{"formula": "K5AgS3", "sg": "P-62m, No. 189", "case": "+3% biaxial strain in the (0001) plane", "xc": "PBE", "calculated band gap [eV]": 1.09}
{"formula": "PdCo", "sg": "P-6m2", "xc": "PBEsol", "density of states within about 0.2 eV of the Fermi level [states/eV per atom]": 1.076, "mean Fermi velocity [10⁵ m/s]": 3.192, "spin polarisation near the Fermi level [%]": -74.62, "largest spin moment on one atom [μB]": 1.951, "measured": "PdCo (phase not stated): ordered moment 2 μB (for Co, neutron diffraction)"}